Computed values

Crystal  Case  Theory  Remark  Log10 of the backward rate constant in s⁻¹ (300 °C, per site at unit coverages)
dissociation of adsorbed HCOOH into adsorbed CHOH and O on CH$_{2}$CHCH$_{2}$-precovered Mo(110) (2.7 CH$_{2}$CHCH$_{2}$ per nm²)  in-plane cell area 1.12 nm²  harmonic transition-state theory on RPBE//rev-vdW-DF2  an adsorbed state may be short-lived  -2.2
reaction Me-amd* → CH3NC(CH3)NCH2* + H* on Ru(10-15) precovered with 23.6 B per nm²  1.35 nm² cell, Me-amd: N,N'-dimethylacetamidinate  harmonic transition-state theory on RPBE//rev-vdW-DF2  the surface itself rearranges; the barrier may be far too high, as the path may not begin at the reactant's lowest pose; the search may have missed a lower arrangement of the layer; the barrier may be too low, as DFT didn't follow the whole path  -7.9
breakdown of Co(PF$_{2}$)(PF$_{3}$) already adsorbed on Al/Co-terminated CoAl(110) into Co(PF$_{2}$)* and PF$_{3}$*  -  harmonic transition-state theory on RPBE//rev-vdW-DF2  a ligand is bound by another atom than usual; the saddle has no imaginary mode on a rigid slab; an earlier saddle may be higher  9.2
reaction [CH3][N]1[SiH2]2[N]([CH3])[C]12[CH3]* → [CH3][N]1[SiH]2[N]([CH3])[C]12[CH3]* + H* on Ni/Si-terminated NiSi(010) (axes b < a < c)  -  harmonic transition-state theory on RPBE//rev-vdW-DF2  a pose with a barely broken bond is lower  8.0
NH* → H* + N* on NH-precovered Ir(211) (9.1 NH/nm²)  in-plane cell area 1.09 nm²  harmonic transition-state theory on r2SCAN+rVV10//rev-vdW-DF2  the same calculation in rev-vdW-DF2 missed its lab check on clean surfaces' barriers; the layer rearranges into a higher form than its reference, and a lower one may exist; the barrier may be too high, as the path starts above the reactants' lowest state  5.5
CF$_{2}$CCHC(CF$_{2}$)O* dissociating to CFCCHC(CF$_{2}$)O* + F* on Al/Cu-terminated θ-CuAl$_{2}$(101)  -  harmonic transition-state theory on optB88-vdW//rev-vdW-DF2  the same calculation in rev-vdW-DF2 missed its lab check on barriers; the surface itself rearranges  -5.7